r2SCAN predicts that ordered Cs0.25K0.75TlO in P1, #1 has a reciprocal of the direction-averaged inverse hole effective mass of 1.951 mₑ, a highest zone-center phonon frequency of the computed cell of 370.8 1/cm and a mixing energy relative to KTlO and CsTlO in the C2/m structure of 13.65 meV atom⁻¹.
LDA gives ordered V2Mo0.5W0.5O8 in C2, #5 a reciprocal of the direction-averaged inverse hole effective mass of 1.859 mₑ and a mixing energy relative to V2WO8 and V2MoO8 in the Cmm2 structure of 1.077 meV atom⁻¹.